DFT results

Crystal	Symmetry	Case	Theory	Remark	Result
amorphous ternary oxide containing indium and zinc in a mole ratio of 1 to 3	-	Zn atom (neighbours O at 1.85, 1.87 and 2.24 Å; nearest metal Zn at 2.67 Å; 2.44 Å from the defect) at an O vacancy (charge +1; the missing O was bonded to 2 In and 2 Zn; nearest metals In at 2.0 Å, Zn at 2.4 Å, In at 2.5 Å, Zn at 2.7 Å and Zn at 2.8 Å)	HSE06 on r²SCAN geometries	not checked against measurements; a learned potential made the glass; it may ionize in a larger cell; the isotropic part lacks core polarization; this form is never the stable one in HSE06	contact hyperfine coupling to the Zn-67 nucleus 51.4 MHz; principal ⁶⁷Zn hyperfine coupling constant of smallest magnitude 44.7 MHz; ⁶⁷Zn hyperfine tensor eigenvalue of second-largest magnitude 50.4 MHz; largest-magnitude ⁶⁷Zn A-tensor principal component 59.2 MHz
wolfram (W)	-	point defect Mn(W)	RPBE	a doubtful electronic state	local moment of the impurity atom 2.5 μ_B; difference in total spin moment between the defective and perfect supercells, M(defect) − M(perfect) 2.7 μ_B
amorphous In-Ga oxide (In:Ga = 3:1)	-	Ga atom (bonded to 5 O; 3.35 Å from the defect) at an O vacancy (charge 0; the missing O was bonded to 3 In and 1 Ga; nearest metals Ga at 1.5 Å, In at 1.8 Å, In at 2.4 Å, In at 3.3 Å and Ga at 3.3 Å)	r2SCAN meta-GGA	not checked against measurements; a learned potential made the glass; with the core hole its sign may differ	initial-state contribution to the Ga 1s binding energy shift from the average over Ga atoms in the defect-free film 0.04 eV; initial-state chemical shift of the Ga 1s XPS binding energy from the same atom's defect-free value -0.16 eV
Sn6Ru3Ba	Cmcm, No. 63	r2SCAN structure, axes c < a < b	PBEsol + Boltzmann transport with a constant mean free path	the same calculation in r2SCAN missed its lab check; so anisotropic that a polycrystal's value can lie far from the mean	nH(295 K) from the magnitude of the mean Hall coefficient 0.774 ×10²² cm⁻³; Hall mobility at 295 K divided by the mean free path in nm 2.29 cm²/Vs
Ni(CH3N(CH3)CH2CHN(CH3)CH3) adsorbed on Al/Ni-terminated NiAl(110)	-	-	RPBE//rev-vdW-DF2	the same calculation in rev-vdW-DF2 missed its lab check	formation energy relative to Ni(s), CH4(g), NH3(g) and H2(g) 8.09 eV
β-Ga2O3 (C2/m) with F on 1.11% of the O sites (6.3×10²⁰ cm⁻³)	-	periodic array of neutral dopants, site beside 3 Ga (1 of them tetrahedral), at the undoped r2SCAN lattice, site symmetry m, no spin-orbit coupling	LAK on r²SCAN geometries	not checked against measurements; another form is close in energy, and other methods may prefer it	host-core-aligned shift of the valence band maximum (VBM) with doping -0.018 eV; unfolded spectral weight of the valence band maximum 97 %; atom-projected weight of F at the valence band edge EV 0.0 %; change in CBM energy due to doping, with the host atom cores as reference -0.060 eV; band-unfolding weight of the CBM state 99 %; fluorine character of the conduction band edge 0.3 %
dysprosium sesquioxide (Dy2O3)	Ia-3, No. 206	point defect F(i), with the pure elements as reservoirs	rev-vdW-DF2 with HSE06 band edges	a lower state may be missing; the guest's 4f shell is frozen; not checked against measurements	formation energy (EF = Eg/2) -3.46 eV; energetically most favorable charge state, Fermi level halfway between VBM and CBM -1 e
reaction MoOCl4(g) + 5 SiH4(g) → MoSi2(s) + 2 SiCl2(g) + SiO(g) + 10 H2(g)	-	-	rev-vdW-DF2	this method missed its lab check, putting depositions too far uphill	ZPE-uncorrected reaction energy (electronic energies only) -0.11 eV; ΔG at 200 °C with each gas at 1 bar -4.50 eV; ΔG at 300 °C with each gas at 1 bar -5.32 eV; ΔG at 400 °C with each gas at 1 bar -6.17 eV
single Pt_Si defect 0.6 Å beneath the Si-terminated (111) surface of C54-TiSi2	-	axes a < b < c	RPBE on rescaled rev-vdW-DF2 geometries	the same calculation in rev-vdW-DF2 missed its lab check on pure metals; the clean surface is partly reconstructed; metastable, as a structure with a displaced host atom lies lower	substitutional formation energy E_form (Pt supplied by solid platinum, Si removed to solid silicon) 0.04 eV; seg. energy (ref. like site at depth 4.4 Å, negative favors this site) -0.18 eV
rhodium aluminide (RhAl)	Pm-3m, No. 221	freestanding [110]-oriented nanowire, 1.83 nm in diameter,, 84 atoms per repeat, as Al42Rh42, 300 K, current along the wire	RPBE on rescaled r²SCAN geometries	not checked against measurements; the k-mesh may miscount a channel	Sharvin conductance at a Fermi-level offset of -0.2 eV 9.60 G₀; Sharvin conductance at a Fermi-level offset of -0.1 eV 9.49 G₀; Sharvin conductance at a Fermi-level offset of +0.1 eV 12.1 G₀; Sharvin conductance at a Fermi-level offset of +0.2 eV 13.9 G₀
H2O adsorbed on Si0.5Ge0.5(100)-(2×1), with one H on each dimer atom	-	coverage 0.82 per nm², intact	r²SCAN+rVV10	one random arrangement of the alloy	smallest interatomic distance between non-bonded adsorbate O and surface Si atoms 3.29 angstrom; largest Δr(O–H) upon adsorption 0.004 angstrom
gas-phase reaction Ru(chd)(CO)3 → Ru(CO)3 + chd	-	chd: 1,3-cyclohexadiene	ωB97M(2)//PBE0-D3(BJ)	not checked against measurements	heat of reaction, ΔH, at 298 K 304.5 kJ mol⁻¹
calcium-doped Hf0.5Zr0.5O2 in the polar Pca2_1 phase, Ca on 3.12% of cation sites with compensating V_O on 1.56% of O sites	-	(001) film at 0% biaxial strain, one quasi-random Zr16Hf15CaO63 cell, lowest unconstrained path found for polarization reversal in 32 formula units	HSE06 on r²SCAN+rVV10 geometries	-	calculated bandgap energy (at the transition state) 5.2 eV
Sn_4 on bare Si(100)-p(2×2) with tilted (buckled) dimers	-	lowest form found, unreacted with the surface	DFT (PBEsol)	the same calculation in r2SCAN+rVV10 missed its lab check; the flat form isn't level	dissociation energy into adsorbed 2-atom and 2-atom clusters 0.18 eV
amorphous indium gallium zinc oxide with an atomic ratio of In:Ga:Zn = 1:4:1	-	O atom (bonded to 3 Ga; to 3 Ga and 1 Zn without the defect; 2.71 Å from the defect) at an O vacancy (charge +2; the missing O was bonded to 1 In and 2 Ga; nearest metals Ga at 2.6 Å, In at 2.7 Å, Ga at 3.1 Å, Ga at 3.3 Å and Zn at 3.4 Å)	r2SCAN meta-GGA	not checked against measurements; a learned potential made the glass; includes a lasting rearrangement of the glass; without the cell's charged background, about 0.2 eV higher per unit of positive charge; with the core hole its sign may differ	initial-state contribution to the O 1s binding energy shift from the average over O atoms in the defect-free film 0.60 eV; initial-state chemical shift of the O 1s XPS binding energy from the same atom's defect-free value 0.03 eV
sublimation Mg2(dmamp)2(acac)2(s) → Mg2(dmamp)2(acac)2(g)	-	molecular crystal, space group P-1, 1 formula unit per primitive cell	PBE0-D4//rev-vdW-DF2	the same calculation in rev-vdW-DF2 missed its lab check on differences between like compounds	sublimation energy excluding zero-point and thermal contributions 125.9 kJ mol⁻¹; subl. enthalpy (298 K) 120.9 kJ mol⁻¹; D4 vdW part of the vibrationless sublimation energy 149.1 kJ mol⁻¹